First-principles data

We ran DLPNO-CCSD(T)/CBS//B3LYP-D4 plus ωB97M-V/SMD solvation on the Ga-As hydrolysis step in acidic wet etching of GaAs (modeled by the Ga(OH)2(H2O)-AsH2 cluster) with aqueous H3O⁺ (3 extra explicit H2O, [etchant] = 1 M, hydrolysis pathway) (remark: this method missed its lab check; in ωB97M-V/SMD it lies below a neighboring minimum, so is no barrier from that side; includes the metal's uptake of water; the metal may hold too few waters) and found that its G(TS2) − G(separated reactants) for the Ga–As bond-breaking step at 25 °C is 17.6 kJ/mol.

We ran DLPNO-CCSD(T)/CBS//B3LYP-D4 plus ωB97M-V/SMD solvation on the aqueous reaction of [B(OH)F2-F]⁻ with H2O, aided by HF, that breaks the B–F bond (3 additional explicit water molecules, 1 M etchant, dissociative pathway) (remark: this method missed its lab check; no saddle was found, so a constrained structure stands in for it) and found that its Gibbs energy at 25 °C of the second transition state, where the boron–oxygen bond forms, referenced to infinitely separated reactants is 86.3 kJ/mol.

We ran ωB97M-V/C-PCM//B3LYP-D4 on the H2SO4-aided aqueous reaction of water with the SiO2 model cluster SiF3-OSiH3 that breaks the Si–O bond (associative route in 1 M pre-associated etchant with 3 extra explicit solvent waters) (remark: this method missed its lab check; in ωB97M-V/SMD it lies below a neighboring minimum, so is no barrier from that side) and found that its Gibbs free energy change from the isolated reactants to the second transition state (hydrogen transfer) at 25 °C is 45.7 kJ/mol.

We ran ωB97M-V/SMD//B3LYP-D4 on F⁻ attack on a SiH3-GeH3 cluster representing SiGe with Si–Ge bond rupture in aqueous medium (associative pathway, 3 additional explicit waters, etchant concentration 1 mol/L) (remark: this method missed its lab check; no saddle was found, so a constrained structure stands in for it; in ωB97M-V/SMD it lies below a neighboring minimum, so is no barrier from that side) and found that its G(TS2) − G(separated reactants) for the Si–Ge bond-breaking step at 25 °C is 57.4 kJ/mol.